* ordered Zr₀.₅Ti₁.₅N₂O [Cm, #8]: HSE (remark: doubtful: the cell and its end members may not have kept one structure) energy of mixing from Ti2N2O and Zr2N2O in the C2/m structure -3.779 meV/atom